Calculated properties

Ge2TeI2 (space group #164) by r2SCAN+rVV10 -> E_form -0.2 eV/atom